{"formula": "hexagonal NiZrMg", "sg": "P-62m, No. 189", "xc": "PBEsol", "computed energy gap [eV]": 0.00}
{"formula": "V2AlN", "sg": "P63/mmc", "xc": "HSEsol", "computed energy gap [eV]": 0.00}
{"formula": "orthorhombic FeZr3", "sg": "Cmcm, No. 63", "xc": "PBEsol+DMFT", "computed energy gap [eV]": 0.00}
{"formula": "orthorhombic TiZr2GeO8", "sg": "Imm2, No. 44", "xc": "HSE06", "computed energy gap [eV]": 3.81}